First-principles data

r²SCAN+rVV10 predicts that Bi14Te13S8 (No. 146) has a ρ_calc of 7.28 g/cm³, an energy above the convex hull of competing phases of 2 meV/atom and an E_coh of 3.00 eV/atom.

r2SCAN meta-GGA predicts that zinc-blende gallium phosphide has a ρ_calc of 4.13 g/cm³, an energy above the convex hull of competing phases of -459 meV/atom and an E_coh of 3.64 eV/atom. Experiment gives it a density of 4.13 g/cm³ (cubic -43m) and a cohesive energy of 174 kcal/mol (zincblende).

r2SCAN meta-GGA predicts that La3ZrPd12 (No. 123) has a ρ_calc of 10.37 g/cm³, an energy above the convex hull of competing phases of 5 meV/atom, an E_coh of 4.99 eV/atom and a DOS at the Fermi level of 0.21 per eV per atom.

r2SCAN meta-GGA gives Tl3GeTe3 (No. 2) a ρ_calc of 7.13 g/cm³, an energy above the convex hull of competing phases of -18 meV/atom and an E_coh of 2.73 eV/atom. As measured, it has a density of 7.61 g/cm³ (experimental density).

r2SCAN meta-GGA gives Ni3Pd (No. 139) a ρ_calc of 9.99 g/cm³, an energy above the convex hull of competing phases of 48 meV/atom, an E_coh of 4.47 eV/atom and a DOS at the Fermi level of 1.25 per eV per atom.

r²SCAN+rVV10 gives BaZnSbF (P4/nmm) a ρ_calc of 6.01 g/cm³, an energy above the convex hull of competing phases of -27 meV/atom and an E_coh of 3.91 eV/atom.

r2SCAN meta-GGA predicts that Ba2Mg6Ge3 (No. 189) has a ρ_calc of 3.67 g/cm³, an energy above the convex hull of competing phases of 49 meV/atom, an E_coh of 2.77 eV/atom and a DOS at the Fermi level of 0.36 per eV per atom.

r²SCAN+U+rVV10 gives Ni3Fe2(SeO3)6·2H2O (No. 2) a ρ_calc of 4.35 g/cm³ and an energy above the convex hull of competing phases of -9 meV/atom.

r2SCAN meta-GGA predicts that Pr9In3N2 (P-3m1) has a ρ_calc of 6.89 g/cm³, an energy above the convex hull of competing phases of 33 meV/atom and a DOS at the Fermi level of 0.48 per eV per atom.

r2SCAN meta-GGA gives Mo4N3 (P63/mmc) a ρ_calc of 9.28 g/cm³, an energy above the convex hull of competing phases of 40 meV/atom, an E_coh of 5.70 eV/atom and a DOS at the Fermi level of 0.44 per eV per atom.

r2SCAN meta-GGA gives Ti5NbC3 (No. 12) a ρ_calc of 5.09 g/cm³, an energy above the convex hull of competing phases of 63 meV/atom, an E_coh of 6.54 eV/atom and a DOS at the Fermi level of 0.75 per eV per atom.

r2SCAN meta-GGA predicts that BaPt5As (No. 123) has a ρ_calc of 15.20 g/cm³, an energy above the convex hull of competing phases of 393 meV/atom, an E_coh of 4.97 eV/atom and a DOS at the Fermi level of 0.24 per eV per atom.

r2SCAN meta-GGA gives Ca3MoO6 (No. 148) a ρ_calc of 3.76 g/cm³, an energy above the convex hull of competing phases of -4 meV/atom and an E_coh of 5.83 eV/atom.

r2SCAN meta-GGA gives Hf2TiN2 (No. 71) a ρ_calc of 11.07 g/cm³, an energy above the convex hull of competing phases of 120 meV/atom, an E_coh of 6.92 eV/atom and a DOS at the Fermi level of 0.51 per eV per atom.

r²SCAN+rVV10 gives Mn2FeSn3 (No. 65) a ρ_calc of 7.59 g/cm³, an energy above the convex hull of competing phases of 3 meV/atom, an E_coh of 3.75 eV/atom and a DOS at the Fermi level of 0.37 per eV per atom.

r²SCAN+rVV10 gives Ba2Ta2O7 (No. 71) a ρ_calc of 7.67 g/cm³, an energy above the convex hull of competing phases of 14 meV/atom and an E_coh of 7.09 eV/atom.